r2SCAN with a full core hole predicts that an O atom (neighbours Ga at 2.00 Å (which has 5 O), Zn at 2.03 Å (5 O), Zn at 2.08 Å (4 O), In at 2.10 Å (4 O); 2.91 Å from the defect) at an O vacancy (charge +2; the missing O was bonded to 1 In, 1 Ga and 1 Zn; nearest metals In at 2.6 Å, Zn at 2.9 Å and Zn at 3.4 Å) in amorphous InGaZnO4 of low density (5.24 g/cm³) (1 eV broadening, energy scale calibrated to ZnO's measured peak) (remark: not checked against measurements; a learned potential made the glass; includes a lasting rearrangement of the glass) has an absolute height of the 1st of 2 peaks in the oxygen K-edge absorption spectrum of 0.36 Mb and an O K-edge XANES peak height (absolute cross section, 2nd of 2 peaks) of 0.96 Mb.